Simulation summary

[dielectric-dependent range-separated hybrid r²SCAN] Cr on Se's site in free-standing monolayer 2H-WSe2 (remark: such values missed their lab check): transition level above valence band (+1/0) = 0.65 eV, transition level below conduction band (+1/0) = 1.93 eV, transition level relative to the vacuum level (+1/0) = -5.12 eV, transition level above valence band (0/-1) = 1.62 eV, transition level below conduction band (0/-1) = 0.95 eV, transition level relative to the vacuum level (0/-1) = -4.14 eV
[DD-RSH-CAM] t-HfO2, Sc substituting for Hf (remark: less sure for a partly filled d or f shell; this method missed its lab check): transition level above valence band (+1/-1) = 2.13 eV, transition level below conduction band (+1/-1) = 5.18 eV
[DFT-HSE06] cristobalite-like GeSe2 [I-42d], N substituting for Se (remark: a lower state may be missing; the host's gap may be too narrow; not checked against measurements): transition level above valence band (+1/0) = 0.13 eV, transition level below conduction band (+1/0) = 2.35 eV, transition level above valence band (0/-1) = 0.56 eV, transition level below conduction band (0/-1) = 1.93 eV
[dielectric-dependent range-separated hybrid r²SCAN] vacancy of In beside a vacancy of Se in free-standing monolayer InSe (remark: the defect holds the carrier little better than the perfect sheet does; such values missed their lab check): transition level above valence band (+2/+1) = -0.19 eV, transition level below conduction band (+2/+1) = 3.37 eV, transition level relative to the vacuum level (+2/+1) = -7.14 eV
[DFT-r2SCAN] beta-Ga2O3 [C2/m], vacancy of Ga next to a vacancy of O, in its lowest form at each charge (remark: not checked against measurements): transition level above valence band (0/-1) = 1.07 eV, pressure coefficient of the transition level's height above the valence band (0/-1) = 18 meV/GPa, pressure coefficient of the transition level's depth below the conduction band (0/-1) = 27 meV/GPa
[r²SCAN+rVV10 + spin-orbit coupling] Pt substitution at Mo paired with a neighbouring H adatom, free-standing 2D 2H-MoS2 (remark: such values missed their lab check): transition level above valence band (0/-1) = 1.30 eV, transition level below conduction band (0/-1) = 0.42 eV, transition level relative to the vacuum level (0/-1) = -4.82 eV
[HISS] α-quartz SiO2 [P3221], Ir on Si's site, net spin 2 μB at charge +1 and 3 μB at charge 0, in a metastable form at charge +1 (remark: this method missed its lab check): transition level above valence band (+1/0) = 2.10 eV, transition level below conduction band (+1/0) = 6.87 eV
[DD-r²SCAN] 4H-SiC, B in an interstitial position, N↑ − N↓ equivalent to 1 μB at q = 0 and 0 μB at q = -1 (remark: one charge is never the lowest (negative U)): transition level above valence band (0/-1) = 2.47 eV, transition level below conduction band (0/-1) = 1.04 eV
[G₀W₀@r²SCAN + r²SCAN relaxation energies] GeSi3 [P-4m2], interstitial Zn, an ordered alloy (remark: a lower state may be missing; not converged with the cell's size; not checked against measurements): transition level above valence band (+1/0) = 0.59 eV
[dielectric-dependent range-separated hybrid r²SCAN] Mn-for-Zr substitution in a freestanding 1T-phase ZrS2 monolayer (remark: such values missed their lab check): transition level above valence band (0/-1) = 1.50 eV, transition level below conduction band (0/-1) = 1.36 eV, transition level relative to the vacuum level (0/-1) = -6.01 eV, transition level above valence band (-1/-2) = 2.09 eV, transition level below conduction band (-1/-2) = 0.77 eV, transition level relative to the vacuum level (-1/-2) = -5.42 eV
[r²SCAN+rVV10] W-substitutional Ni in freestanding ML 2H-WS2 (remark: such values missed their lab check): transition level above valence band (-1/-2) = 2.37 eV, transition level below conduction band (-1/-2) = -0.40 eV, transition level relative to the vacuum level (-1/-2) = -3.58 eV
[r²SCAN with HSE06 band edges] rhombohedral AlF3, O in an interstitial position (remark: a lower state may be missing; the host's gap may be too narrow): transition level above valence band (+1/0) = 1.97 eV, transition level below conduction band (+1/0) = 8.55 eV, transition level above valence band (0/-1) = 6.03 eV, transition level below conduction band (0/-1) = 4.49 eV
[DD-r²SCAN] alpha-Al2O3 [R-3c], C on O's site, in its lowest form at each charge (remark: not checked against measurements): transition level above valence band (-1/-2) = 6.80 eV, pressure coefficient of the transition level's height above the valence band (-1/-2) = 32 meV/GPa, pressure coefficient of the transition level's depth below the conduction band (-1/-2) = 18 meV/GPa
[DD-RSH-CAM] zinc-blende GeSi [F-43m], Cu on Si's site (remark: less sure for a partly filled d or f shell; a charge may not be stable; a lower state may be missing; this method missed its lab check): transition level above valence band (-1/-2) = 0.94 eV, transition level below conduction band (-1/-2) = 0.07 eV
[DFT-r2SCAN] beta-Si3N4, N vacancy, N site surrounded by 3 Si atoms averaging 1.74 Å away, m_tot(q = 0) = 1 μB, m_tot(q = -1) = 0 μB, q = 0 not in its ground-state configuration (remark: this method missed its lab check): transition level above valence band (0/-1) = 2.44 eV, transition level below conduction band (0/-1) = 2.55 eV
[DD-RSH-CAM] h-BN [P6_3/mmc], Ag substituting for B (remark: less sure for a partly filled d or f shell): transition level above valence band (-1/-2) = 4.40 eV, transition level below conduction band (-1/-2) = 2.33 eV
[DFT-HSE06] a vacancy of O in free-standing monolayer BiOCl (remark: one charge is never the lowest in HSE06 (negative U); such values missed their lab check): transition level above valence band (+2/+1) = 2.63 eV, transition level below conduction band (+2/+1) = 1.14 eV, transition level relative to the vacuum level (+2/+1) = -5.55 eV, transition level above valence band (+1/0) = 2.29 eV, transition level below conduction band (+1/0) = 1.48 eV, transition level relative to the vacuum level (+1/0) = -5.89 eV
[r²SCAN+rVV10 with HSE06 band edges + a polaron self-interaction correction] ZnTe [F-43m], interstitial P (remark: a lower state may be missing; spin-orbit coupling matters here, and is left out; may be too deep; a charge may not be stable): transition level above valence band (0/-1) = 1.08 eV, transition level below conduction band (0/-1) = 1.24 eV
[DFT-r2SCAN] α-GaN, Rh substituting for Ga, N↑ − N↓ equivalent to 0 μB at q = +2 and 1 μB at q = +1 (remark: this method missed its lab check): transition level above valence band (+2/+1) = 0.52 eV, transition level below conduction band (+2/+1) = 1.85 eV
[DFT-HSE06] Dy2O3 [Ia-3], Ca on Dy's site, on the 8a site with 6 O neighbours at a mean 2.28 Å (remark: a lower state may be missing; a charge may not be stable; the host's gap may be too narrow; not checked against measurements; 4f levels left out): transition level above valence band (0/-1) = 0.57 eV, transition level below conduction band (0/-1) = 4.90 eV
[dielectric-dependent range-separated hybrid r²SCAN] isolated Bi adatom on an unsupported 1T-SnS2 monolayer (remark: such values missed their lab check): transition level above valence band (+2/+1) = 1.11 eV, transition level below conduction band (+2/+1) = 2.47 eV, transition level relative to the vacuum level (+2/+1) = -6.91 eV
[DFT-HSE06] monoclinic HfZrO4 [Pc], Ta substituting for Hf, chemically ordered alloy, most stable configuration at every charge state (remark: not checked against measurements): transition level above valence band (0/-1) = 5.10 eV, pressure coefficient of the transition level's height above the valence band (0/-1) = 17 meV/GPa, pressure coefficient of the transition level's depth below the conduction band (0/-1) = -6 meV/GPa
[DD-RSH-CAM] rhombohedral YOF [R-3m], Zr on Y's site (remark: less sure for a partly filled d or f shell; a charge may not be stable; the carriers may be the host's own; the host's gap may be too wide; this method missed its lab check): transition level above valence band (-1/-2) = 7.67 eV, transition level below conduction band (-1/-2) = 0.86 eV, transition level above valence band (-2/-3) = 7.88 eV, transition level below conduction band (-2/-3) = 0.64 eV
[r²SCAN with HSE06 band edges] CuAu-ordered GaAlAs2 [P-4m2], Ru in an interstitial position, ordered phase of the alloy (remark: a lower state may be missing; less sure for a partly filled d or f shell; a charge may not be stable): transition level above valence band (0/-2) = 1.85 eV, transition level below conduction band (0/-2) = 0.00 eV
[DFT-HSE06] isolated Bi adatom on an unsupported 1T-PtS2 monolayer (remark: the defect holds the carrier little better than the perfect sheet does; such values missed their lab check): transition level above valence band (+2/+1) = -0.22 eV, transition level below conduction band (+2/+1) = 2.91 eV, transition level relative to the vacuum level (+2/+1) = -7.24 eV
[DD-r²SCAN] diamond cubic Si [Fd-3m], substitutional Rh atom, lowest-energy configuration for each charge state (remark: the spin is unsure): transition level above valence band (0/-1) = 0.91 eV, pressure coefficient of the transition level's height above the valence band (0/-1) = -10 meV/GPa, pressure coefficient of the transition level's depth below the conduction band (0/-1) = -7 meV/GPa [lab value: Si (Fd-3m): defect level below the conduction band 0.33 eV (for Rh, acceptor, substitutional, hydrogenated sample)]
[HSE06 + a hydrogenic model with r²SCAN's band mass] α-GeTe [R3m], La on Ge's site (remark: spin-orbit coupling matters here, and is left out; less sure for a partly filled d or f shell; this method missed its lab check): transition level above valence band (+1/0) = 0.73 eV, transition level below conduction band (+1/0) = 0.00 eV
[r²SCAN with HSE06 band edges] ZrO2 [Pca21], Mo on Zr's site (remark: less sure for a partly filled d or f shell; a charge may not be stable; the carriers may be the host's own; the host's gap may be too narrow): transition level above valence band (-3/-4) = 5.21 eV, transition level below conduction band (-3/-4) = 0.29 eV
[DD-RSH-CAM] orthorhombic Si2ON2 [Cmc2_1], Cr substituting for Si (remark: less sure for a partly filled d or f shell; the carriers may be the host's own; a charge may not be stable; the host's gap may be too wide; this method missed its lab check): transition level above valence band (-2/-4) = 7.67 eV, transition level below conduction band (-2/-4) = 0.44 eV
[DFT-HSE06] N on O's site in amorphous In-Ga oxide (In:Ga = 1:1), at an O site originally bonded to Ga at 1.84 Å, Ga at 1.85 Å, In at 2.18 Å (remark: a learned potential made the glass; not checked against measurements, and a related check on crystals missed; one site in one model): transition level above valence band (+1/-1) = 1.25 eV
[DFT-HSE06] wurtzite AlN [P63mc], Y on Al's site, in its lowest form at each charge (remark: not checked against measurements): transition level above valence band (+1/0) = 0.10 eV, pressure coefficient of the transition level's height above the valence band (+1/0) = 1 meV/GPa, pressure coefficient of the transition level's depth below the conduction band (+1/0) = 42 meV/GPa
[DFT-HSE06] nitrogen substituting for oxygen in amorphous indium gallium zinc oxide (In:Ga:Zn = 4:1:1), site mean (remark: a learned potential made the glass; not checked against measurements, and a related check on crystals missed): transition level above valence band (+1/-1) = 1.73 eV